{"compound": "Sc3S2", "space_group": "R-3c", "system": "(0001) facet, 11.7 Å film", "method": "SevenNet-0 (machine-learned potential)", "surface energy [J/m²]": 0.77}
{"compound": "Hf2S", "space_group": "P6_3/mmc", "system": "(10-11) facet, 5.6 Å film", "method": "DFT (r2SCAN)", "surface energy [J/m²]": 2.03}
{"compound": "VRh3", "space_group": "P63/mmc", "system": "(0001) surface, 6.4 Å film", "method": "HSE12", "remark": "doubtful: it includes the strain energy of another functional's geometry", "surface energy [J/m²]": 2.60}
{"compound": "Ir2SrGe2", "space_group": "I4/mmm", "system": "(100) facet, 4.2 Å film", "method": "DFT (PBEsol)", "surface energy [J/m²]": 1.50}
{"compound": "RhKTe2", "space_group": "P-3m1", "system": "(10-10) facet, 7.1 Å film", "method": "r2SCAN+D3(BJ)", "surface energy [J/m²]": 0.64}
{"compound": "Ca3ZnAl3Ge2", "space_group": "P-62m", "system": "(10-10) surface, 6.0 Å film", "method": "optB88-vdW", "surface energy [J/m²]": 1.05}
{"compound": "V2TiC", "space_group": "Cmcm", "system": "(010) facet, 8.6 Å film", "method": "SevenNet-0 (machine-learned potential)", "surface energy [J/m²]": 2.43}
{"compound": "Ir2CoPt", "space_group": "P4mm", "system": "(110) surface, 7.6 Å film", "method": "vdW-DF-C09", "remark": "doubtful: it includes the strain energy of another functional's geometry", "surface energy [J/m²]": 3.53}